Calculated properties

1. Sc₇As₂Te₂ (Imm2), (010) facet: r2SCAN+rVV10 work function 3.9 eV
2. Zr₄Ti₃ (P6₃/m), (213̄0) facet: r2SCAN surface energy 1.8 J/m2
3. In₂(CN₂)₃ (R3̄c): DD-r2SCANH with spin-orbit coupling excess of the least direct gap over the band gap by DD-r2SCANH 0.00 eV
4. CuAlOTe (P4/nmm): r2SCAN volume 16 Å³/atom
5. Ti₁₂Sn₃GeO₃₂ (C2): r2SCANh magnetic moment 0.0 μB/atom
6. Nb₉VO₂₅ (I4̄): r2SCAN+rVV10 volume 14 Å³/atom
7. Ag₅Hg₄P₈Cl₅ (C2/m): HSE06 calculated band gap 2.0 eV
8. Ag₂In₂Se₃S (C2), Sb dopant on a Se site: the study of a defect (r2SCAN+rVV10, against HSE06's band edges) defect's formation energy in mid-gap, under the growth that favours it 1.55 eV
9. La₅AgTe₄ (Immm): r2SCAN bulk modulus 55 GPa
10. elpasolite Rb2NaYF6 (Fm-3m): r2SCAN magnetic moment 0.0 μB/atom
11. LaCu₅Ga₇ (Imm2): r2SCAN density 7.90 g/cm³, energy above competing phases 46 meV/atom, cohesive energy 3.59 eV/atom, states at Fermi level 0.25 per eV per atom
12. Hf₅FeSb₂ (I4/mcm), (210) facet: r2SCAN surface energy 1.5 J/m2